DFT results

In4SSe5, two-dimensional crystal; GGA-PBEsol; EA 5.8 eV